| Compound | Space group | Case | Method | Remark | Result |
|---|---|---|---|---|---|
| α-cristobalite SiO$_{2}$(101) at a single-silanol coverage of 4.9 groups/nm² | - | etch step (*O)SiF3 + ClF3(g) → *OClF2 + SiF4(g) (ClF3 breaking the last Si-O back bond; once the site has reacted with 2 HF), 1.63 nm² cell | RPBE//r²SCAN+rVV10 | r2SCAN+rVV10 missed its lab check on barriers; a higher saddle may lie on the way; a lower path may exist; the saddle covers only a later part of the step | E$_{a}$ (from the adsorbed state) 1.62 eV; transition-state energy relative to the separated reactants 1.75 eV; maximum energy increase from any state to any later state along the reaction path, counting desorption 1.75 eV |
| Ge_2Si≡Ge• defect near the interface of SiO$_{2}$ on unstrained Si$_{0.25}$Ge$_{0.75}$(001) | - | 0.5 Å into the Si0.25Ge0.75 from interface 2, total charge 0, reaction: Ge• + NH3 → Ge-NH2 + H | RPBE + transition-state theory with a kT/h prefactor | one path at one site in one model; the bonds that change differ from those named; the released atom ends up bonded, not free; the reactants have a lower arrangement; not checked against measurements | common logarithm of the forward rate coefficient in s⁻¹, with zero-point correction, at 125 °C 3.5; common logarithm of the forward rate coefficient in s⁻¹, with zero-point correction, at 400 °C 7.6 |
| single Mo adatom on graphene under 1.5% of biaxial tension | - | - | PBEsol | the same calculation in r2SCAN+rVV10 missed its lab check on barriers; assumes that the spin changes freely along the path; functionals disagree on its spin | lowest hopping diffusion barrier 0.531 eV |
| non-crystalline In–Ga–Zn oxide with [In]:[Ga]:[Zn] = 3:2:1 | - | In atom (bonded to 6 O at 2.03 to 2.54 Å), defect-free, quenched sample 7 | HSE06 on r²SCAN geometries | such values missed their lab check, which had only other elements; a learned potential made the glass; the sign means little, as η is near 1 | ¹¹⁵In nuclear quadrupole coupling constant (C_Q) 190 MHz |
| AlN | - | beryllium–zinc complex (Be$_{Al}$–Zn$_{Al}$), charge -1, spin 1/2, about Cs symmetry, nucleus: N with 3 Al at 1.85 to 1.86 Å and 1 Zn at 1.96 Å, 3.32 Å from the atom with the most spin | r²SCAN on HSE06 geometries | in a test radical the isotropic part was over 25% off the all-electron value | a$_{iso}$(¹⁴N) 2.16 MHz; ¹⁴N anisotropic hyperfine constant b (A∥ = a + 2b) 2.23 MHz |
| TiF$_{4}$* + Al* → TiF$_{3}$* + AlF* on Al-terminated Al$_{3}$Ti(110) with an Al precoverage of 17.1 per nm² | - | 1.4 nm² cell | harmonic transition-state theory on rev-vdW-DF2 | this method missed its lab check on clean surfaces' barriers; the surface itself rearranges; the layer rearranges into a higher form than its reference, and a lower one may exist; a structure isn't fully relaxed; the barrier may be too low, as DFT didn't follow the whole path; DFT didn't follow the whole path; may be too fast, as any rise to the separated fragments isn't counted | log10 of the forward reaction rate per site in s⁻¹ at unit coverages and 200 °C 11.7; log10 of the forward reaction rate per site in s⁻¹ at unit coverages and 300 °C 11.8; log10 of the forward reaction rate per site in s⁻¹ at unit coverages and 400 °C 11.9 |
| Al adatom on clean anatase-TiO$_{2}$(101), single-adatom limit | - | - | HSE06+D3(BJ)//r²SCAN+rVV10 | the same calculation in r2SCAN+rVV10 missed its lab check on metal adatoms; the adatom is metastable, as it's lower once it enters or rearranges the surface; it lies within the top layers, so is no ordinary adatom; the program warned about an electronic state | energy change on adsorbing an isolated atom on the surface (negative if bound) -3.748 eV |
| 2H-MoS$_{2}$ | P6$_{3}$/mmc | substitutional tin on the molybdenum site (Sn$_{Mo}$) | HSE06 | - | E$_{c}$ − ε(−2/−1) 0.41 eV |
| pristine GaN(10$\bar{1}$0) | - | surface Ga atom (bonded to 3 N, and to O of the adsorbate; 0.1 Å below the adsorbate-free surface's top heavy atom) beside intact adsorbed Mo(CO)6, coverage 1.01 per nm² | r²SCAN ΔSCF on r²SCAN+rVV10 geometries | its lab check passed, but had no case like this; its calibration, in a metal, may not carry over | Ga 2p3/2 binding energy (referenced to the vacuum level of the adsorbate-free surface, calibrated to one measured line) 1121.99 eV |
| Re on Ta's site in amorphous Ta50N32O18 | - | mean over sites | PBEsol on r²SCAN geometries | not checked against measurements; a learned potential made the glass; only 2 sites gave a value; sites were chosen for an easy hop of the host's atom | binding energy to a neighboring Ta vacancy (positive = attractive) -0.06 eV; Q − Q$_{self}$ for the vacancy hop, with Ta as the self-diffusing atom (barrier difference less binding) 0.77 eV |
| a-InGaO (In:Ga = 2:1) | - | Ga atom (bonded to 5 O; 3.38 Å from the defect) at interstitial H (charge -1; as a hydroxyl; nearest metals In at 2.1 Å, In at 2.4 Å, In at 2.4 Å, In at 2.7 Å and In at 2.8 Å) | LAK on r²SCAN geometries | such values missed their lab check; a learned potential made the glass; the structure isn't a minimum in HSE06; it may ionize in a larger cell; metals trap two of the electrons, and in HSE06 such forms are almost never as stable as charge +1 | C_Q (e²qQ/h) of ⁷¹Ga -18.0 MHz |
| CuAu-I ordered In$_{0.5}$Ga$_{0.5}$As | P$\bar{4}$m2 | substitutional platinum on the gallium site (Pt$_{Ga}$), an ordered alloy, in its lowest form at each charge | DD-r²SCAN | the spin is unsure; not checked against measurements | ε(0/+1) − E$_{v}$ 0.14 eV; d(E$_{T}$ − E$_{V}$)/dp, +1/0 level -6 meV/GPa; d[E$_{C}$ − ε(+1/0)]/dP 106 meV/GPa |
| Al$_{0.25}$Ga$_{0.75}$N/Si$_{3}$N$_{4}$ heterostructure formed on the polar surfaces of Al$_{0.25}$Ga$_{0.75}$N | - | Si atom (bonded to 3 N at 1.73 to 1.77 Å and 1 Si at 2.64 Å; 1.3 Å from the defect's centre; 3.3 Å into the amorphous Si3N4 from the interface at the N face (000-1) of Al0.25Ga0.75N) at an N vacancy (charge -1; 4.0 Å into the amorphous Si3N4 from the interface at the N face (000-1) of Al0.25Ga0.75N) in a stack | PBEsol ΔSCF on HSE06 geometries | atoms' shifts narrowly missed their lab check; one small model of the interface; a bond of the stack has broken; the frozen core made Si's shifts 12% too large in test molecules | Si 2p binding energy shift relative to the average inside the defect-free amorphous Si$_{3}$N$_{4}$ -1.46 eV; initial-state contribution to the Si 2p core-level shift relative to the mean line position inside defect-free amorphous Si$_{3}$N$_{4}$ -1.00 eV; final-state term in ΔE$_{B}$(Si 2p), taking the interior mean of the defect-free amorphous Si$_{3}$N$_{4}$ as zero -0.46 eV |
| the reaction N2O* → N2* + O* on Mo(110) precovered with 10.7 O per nm² | - | 1.12 nm² cell | rev-vdW-DF2 | the layer has a lower arrangement that the search missed; the layer rearranges into a higher form than its reference, and a lower one may exist | d(N–O) at the transition state for the bond being cleaved 1.67 Å; abs(ν$_{imag}$) at the TS, rigid slab 396 1/cm; Q$_{ads}$^TS (Bader, net) -1.51 e; ZPE correction to the forward barrier -0.04 eV |
| In$_{2}$O$_{3}$(111) (bixbyite, Ia-3, clean surface) | - | etch step F2(g) → F (on 1 In and 1 O) + F (on 2 In), with the surface's In-O parted (F2 breaking its F-F bond), 1.78 nm² cell | r²SCAN+rVV10 | - | ZPE correction to E$_{ads}$ (before reaction) 0.02 eV; ZPE correction to the reaction energy (separated reactants → product) 0.03 eV |
| CHCNH(ads) → CHCN(ads) + H(ads) on Al/Cu-terminated θ-CuAl$_{2}$(101) | - | - | rev-vdW-DF2 | this method missed its lab check | reaction barrier measured from the adsorbed reactant 1.18 eV |
| InGaZnO4 | P2/m | N on O's site next to N on O's site, Ga and Zn ordered in rows, charge +2, spin 1, on the O site with 2 Ga and 2 Zn at a mean 1.99 Å and the O site with 3 In and 1 Zn at a mean 2.12 Å, about C1 symmetry, nucleus: N with 1 N at 1.29 Å, 1 Ga at 2.00 Å and 2 Zn at 2.08 to 2.19 Å, part of the defect, 1.29 Å from the atom with the most spin | HSE06 | the ground state is unsure | spin-up minus spin-down p occupation in the atom's PAW sphere 0.439 electrons |
| dissociation step *HCOOH → *HCO + *OH on F/Rh(111) with 9.9 F atoms per nm² already on the surface | - | 1.01 nm² cell | rev-vdW-DF2 | not checked against measurements | energy of reaction with all species adsorbed separately 1.11 eV |
| α-Al$_{2}$O$_{3}$(0001) chlorinated to 5.1 terminal Cl and 5.1 bridging OH per nm² | - | C atom (in C2H5Zn; bonded to 2 H, C and Zn) of the adsorbed product of the step O-H* + ZnEt2 → O-ZnEt* + C2H6, coverage 0.73 per nm² | r²SCAN+rVV10 | the product may have lower forms | C-H bond distance 1.09 Å; carbon–carbon bond length 1.52 Å; C-Zn bond distance 1.94 Å; z coordinate relative to the highest non-hydrogen atom of the slab without adsorbate 0.9 Å |
| an O vacancy with added H near the interface of monoclinic HfO2(001) on amorphous SiO2 | - | 5.9 Å into the monoclinic HfO2 from interface 1 | r²SCAN | one site in one model; not checked against measurements | H binding energy at fixed charge state q = +1 (free-atom reference, positive = bound) 3.87 eV; H binding energy at fixed charge state q = 0 (free-atom reference, positive = bound) 2.78 eV; binding energy (positive if bound) relative to a free H atom (Fermi level at mid-gap of monoclinic HfO2) 3.36 eV |
| 4H-SiC | - | substitutional copper on the silicon site (Cu$_{Si}$), 4H polytype, hexagonal (h) Si site, charge -2, 1 unpaired electron, no free-carrier scattering, averaged over directions | r²SCAN + T-matrix and Boltzmann transport | this method missed its lab check on dopants that give free carriers; the defect's scattering is probably a little low; leaves out scattering by the defect's spin or reorientation; rough, as its electronic state depends on the k-points; sensitive to a small gap between the defect's levels | critical defect concentration for a 10% drop in κ$_{L}$ at 300 K 1.7e+18 cm⁻³; critical defect concentration for a 50% drop in κ$_{L}$ at 300 K 4e+19 cm⁻³ |
| rutile GeO2 | P42/mnm | As on Ge's site next to a vacancy of O, charge -1, atom: O with 2 Ge at 1.85 to 1.86 Å and 1 As at 2.01 Å, 2.0 Å from the defect | r²SCAN | the vacancy's electrons may be shared out unevenly | QTAIM atomic charge of O in the ground state -1.27 e; shift in the QTAIM atomic charge of O from its value in the defect-free crystal 0.02 e |
| zircon (ZrSiO$_{4}$) | - | aluminum–vacancy complex (Al$_{Si}$–V$_{O}$), in its lowest form at each charge | r²SCAN | not checked against measurements | lowest principal value of the force dipole tensor at defect charge q = +1, Fermi level at the top of the valence band (positive when it dilates the crystal) -2.2 eV; intermediate principal component of the defect elastic dipole in charge state +1, Fermi energy at the valence-band maximum, positive for a defect that expands the host 3.0 eV; largest principal elastic dipole component, q = +1, Fermi level referenced to and set at the VBM (positive sign for lattice dilation) 13.6 eV |
| polar orthorhombic (Pca21) HfO2 with Pr on 12.5% of the cation sites and compensating vacancies on 3.12% of the O sites | - | stress-free, one quasi-random Hf28Pr4O62 cell, uniform polarization reversal through the tetragonal structure | HSE06 on r²SCAN+rVV10 geometries | not checked against measurements; the polar phase is strongly distorted; the tetragonal structure is distorted; the reversed state isn't stable | barrier to reach the tetragonal phase 20.6 meV per formula unit |
| diamond cubic Si | Fd-3m | Sn on Si's site next to interstitial Cu, net spin 0 μB at charge +1 and 1 μB at charge 0 | r²SCAN | depends on the cell's size; such barriers missed their lab check, and real ones can be far lower | electron capture barrier from Marcus theory (initial charge state +1) 0.22 eV |
| gas-phase dissociation Nb(OEt)2 → Nb(OEt) + OEt | - | - | CCSD(T)//ωB97X-D3(BJ) | not checked against measurements; a structure keeps a stray imaginary mode | BDE(0 K) 5.39 eV |
| [TiCl$_{3}$(OH)$_{2}$(H$_{2}$O)]²⁻(aq) | - | distorted octahedral, doublet | B3LYP-D4/C-PCM with no outer waters | - | O-H bond distance (most positive H) 0.970 Å; ZPE 135.4 kJ mol⁻¹; coordination number of the Ti center 6 |
| Al-doped wurtzite Zn$_{0.67}$Mg$_{0.33}$O with Al on 8.33% of cation sites and charge-compensating vacancies on 4.17% of cation sites | - | stress-free, one quasi-random Zn26Mg16Al4O48 cell, lowest unconstrained path found for polarization reversal in 48 formula units | PBEsol | not checked against measurements | switching barrier E$_{b}$ 17.1 meV per formula unit |
| NiSi | Pnma | Ga on Si's site, MnP type structure, 96-site supercell | r²SCAN | - | greatest principal value of the double-force tensor 3.3 eV |
| rutile SnO$_{2}$ | P4$_{2}$/mnm | substitutional zinc on the tin site (Zn$_{Sn}$), charge +1, spin 3/2, about Cs symmetry, nucleus: Sn with 6 O at 2.03 to 2.07 Å, 4.71 Å from the atom with the most spin, mean of 2 alike | r²SCAN on HSE06 geometries | a lower, rearranged state exists | atomic spin population (Voronoi partitioning) -0.001 electrons |
| clean Al(111) | - | reaction Me* + H* → CH4 (ligand's removal by adsorbed hydrogen; following CH4 → Me* + H*), 1.10 nm² cell | rev-vdW-DF2//r²SCAN+rVV10 | not checked against measurements | energy of reaction to the separated products -0.66 eV; energy of reaction to the adsorbed products (desorption not included) -0.77 eV; energy cost of desorbing the gaseous product from the surface 0.11 eV |
| α-As$_{2}$Se$_{3}$ | - | substitutional tungsten on the arsenic site (W$_{As}$), on the 4e site with 3 Se neighbours at a mean 2.43 Å | r²SCAN+rVV10 | this charge state isn't settled | Bader charge on W for defect charge state q = -1 1.31 e |